With r²SCAN, we obtain for Th₂Ge (thorium germanide) in I4/mcm a volume of 28.0 Å³/atom.

With r²SCAN, we obtain for Ag₂AsSe₃ in P1̄ a density of 5.93 g/cm³, an energy above competing phases of 31 meV/atom and a cohesive energy of 2.81 eV/atom.

With r²SCAN+U, we obtain for Magnéli phase V₅O₉ a density of 4.67 g/cm³, an energy above competing phases of 3 meV/atom and a states at Fermi level of 0.12 per eV per atom.

With r²SCAN, with independent particles, we obtain for NaAu3O4 in Pm-3n a film's extinction coefficient k at 248 nm of 1.72 and a film's refractive index n at 248 nm of 1.89.

Calculations on Mg₃VO₄ (magnesium vanadium oxide) in I4/mmm with r²SCAN+U yield a density of 4.09 g/cm³ and an energy above competing phases of 15 meV/atom.

With r²SCANh, we obtain for Bi₂CuFeO₆ (bismuth copper iron oxide) in R3 a calculated band gap of 1.14 eV.

With r²SCAN, we obtain for Ca2CoTaO6 in P21/m a largest atomic moment of 2.88 μB, a magnetisation of 0.00 T and a lead of parallel spins over the best other order of -171 meV per magnetic atom.

Calculations on a (0001) slab of Zr₄N (zirconium nitride) in P3̄m1 with r²SCAN yield a surface energy of 1.89 J/m2.

Calculations on V2NiAs3 in C2/m with r²SCAN yield a largest atomic moment of 1.45 μB, a magnetisation of 0.00 T, a size of the spin polarisation at Fermi level of 0.00 % and a lead of parallel spins over the best other order of -69 meV per magnetic atom.

Calculations on La₂Ni₄ZnGe₃ (lanthanum nickel zinc germanide) in P4̄m2 with phonons alone in r²SCAN, at 300 K yield a mean free path of electrons at 300 K in r2SCAN, with any correction for spin-orbit coupling of 3.8 nm and a phonon-limited resistivity at 300 K of 45.65 μΩ cm.

With r²SCAN, we obtain for LaSiO3F in P-62c a density of 4.93 g/cm³, an energy above competing phases of -5 meV/atom and a cohesive energy of 6.64 eV/atom.

With PBEsol+DMFT at 600 K with U = 4 eV and no U on the anions, we obtain for spinel zinc iron oxide in Fd3̄m (u: 4.0, double counting: following, bands: pbesol, kelvin: 600, wavelength: 633) a paramagnet's gap in DMFT's optics of 1.8 eV, a reflectance at 633 nm by DMFT of 17 %, an absorption coefficient at 633 nm by DMFT of 1.9 per μm, a photon energy at which an insulator's absorption reaches 5 per μm by DMFT of 2.2 eV and a solar absorptance of an insulator's 200 nm film by DMFT of 30 %. Measurements on ZnFe2O4 (Fd-3m) find a band gap of 1.96 eV.

With r²SCAN, we obtain for the Ta-Mo compound TaMo₃ in Immm a net magnetic moment of 0.00 μB/atom.

With r²SCAN, we obtain for the Ca-Ga-Al compound Ca₃Ga₃Al in Imm2 a volume of 24.6 Å³/atom.

Calculations on V3Rh5 in Amm2 with r²SCAN yield a formation energy of -0.42 eV/atom.

Calculations on CdAlBiTe in R3m with r²SCAN yield an electronic permittivity by r2SCAN of 11.78.

Calculations on ordered Mg₀.₂Zn₀.₈Se in I4̄ with r²SCAN+rVV10 yield a formation energy of -0.94 eV/atom.

With r²SCAN, we obtain for hafnium indium carbide MAX phase a plasma energy in r2SCAN of 4.19 eV, a resistivity at 300 K of a square wire 8 nm wide in r2SCAN of 18.8 μΩ cm, a phonon-limited resistivity at 77 K by Ziman's formula of 1.91 μΩ cm, a Drude lifetime of the electrons at 300 K in r2SCAN of 22.3 fs, a rise of the phonon-limited resistivity with temperature at 300 K in r2SCAN of 0.385 % per K and a ratio of the highest to the lowest resistivity by direction in r2SCAN of 4.99.

With r²SCAN+rVV10, we obtain for ordered ZnSe₀.₂S₀.₈ in I4̄m2 a shear modulus of 34 GPa and a Young's modulus of 89 GPa.

Calculations on Ge₃Te₄ in R3m with rev-vdW-DF2 yield a net magnetic moment of 0.00 μB/atom.

Calculations on HgCd4Te5 in R3m with derived from AMSET without the carriers' screening of phonons (r²SCAN's bands fitted to HSE06's, with spin-orbit coupling), and from the phonons' Boltzmann equation (r²SCAN+rVV10) yield a peak figure of merit with holes at 600 K for the lattice scaled from 300 K of 0.443.

Calculations on the (100) surface of Ba3TiTa4O15 in Pc with r²SCAN yield a surface energy of 0.99 J/m2.

With r²SCAN, we obtain for Sr2Rh2Zn in Immm a net magnetic moment of 0.00 μB/atom.

With r²SCAN, we obtain for MnCo2Al4 in R-3m a density of 5.05 g/cm³, an energy above competing phases of 22 meV/atom, a cohesive energy of 4.27 eV/atom and a states at Fermi level of 0.33 per eV per atom.

With r²SCAN, we obtain for the Ba-Al compound BaAl₄ in I4/mmm a density of 3.45 g/cm³, an energy above competing phases of -106 meV/atom, a cohesive energy of 3.56 eV/atom and a states at Fermi level of 0.23 per eV per atom. Measurements on it find a density of 3.54 g/cm³ (X-ray density).

Calculations on a (101̄) slab of Nd-Rh-Hg compound Nd₄Rh₂Hg₅ in P2/m with r²SCAN yield a work function of 3.87 eV.

Calculations on Pr₂SeS₂ in P3̄m1 with r²SCAN yield a lattice thermal conductivity along a at 300 K by the Boltzmann equation in r2SCAN of 1.93 W/(m K), a lattice thermal conductivity along b at 300 K by the Boltzmann equation in r2SCAN of 1.93 W/(m K), a lattice thermal conductivity along c at 300 K by the Boltzmann equation in r2SCAN of 2.34 W/(m K), a free path beyond which half of the heat is carried at 300 K by the Boltzmann equation in r2SCAN of 15.5 nm, a mean lattice thermal conductivity with one isotope of each element at 300 K by the Boltzmann equation in r2SCAN of 2.08 W/(m K) and a share of the heat-carrying phonons' scattering that is by four-phonon collisions at 300 K by the Boltzmann equation in r2SCAN of 8.9 %.

With HSE06+D3, we obtain for AlGeTe in R3̄m a mean lattice thermal conductivity with one isotope of each element at 300 K by the Boltzmann equation in HSE06 of 20.18 W/(m K).

Calculations on TlNbTeO6 in Ima2 (temperature: 300) with Boltzmann equation in the hybrid HSE06 yield a mean width of the phonons, as a share of their frequency, at 300 K by the Boltzmann equation in HSE06 of 15.11 %.

Calculations on La₃HgO₂ (lanthanum mercury oxide) in Immm with r²SCAN yield a bulk modulus of 83 GPa.

Calculations on the Th-Mn-Co compound ThMn₂Co₃ in P6/mmm with r²SCAN yield a net magnetic moment of 1.73 μB/atom.

Calculations on LaSiTe₃ in P2₁/c (temperature: 100) with r²SCAN yield a lattice thermal conductivity in its best direction at 100 K by the Boltzmann equation in r2SCAN of 2.74 W/(m K), a mean lattice thermal conductivity with one isotope of each element at 100 K by the Boltzmann equation in r2SCAN of 2.40 W/(m K), a share of the heat-carrying phonons' scattering that is by four-phonon collisions at 100 K by the Boltzmann equation in r2SCAN of 2.6 %, a free path beyond which half of the heat is carried at 100 K by the Boltzmann equation in r2SCAN of 76.1 nm, a lattice thermal conductivity along a at 100 K by the Boltzmann equation in r2SCAN of 2.22 W/(m K) and a lattice thermal conductivity along b at 100 K by the Boltzmann equation in r2SCAN of 2.74 W/(m K).